Calculated properties

The band of the Si-O stretch of OH bonded to Si (the lower in wavenumber of 2 such; one mode per cell) at the reacting site before the step O-H* + O-Si(nPr)Cl2* → (O)2Si(nPr)Cl* + HCl (earlier: Si(nPr)Cl3 binds at O-H and loses Cl as HCl) on amorphous SiO2 with 4.1 OH/nm² (1.5 nm² cell) was studied in DFT (PBEsol) (remark: such values missed their lab check in r2SCAN+rVV10; one small patch, and a learned potential made the glass), where its wave number (harmonic) equals 907 cm-1.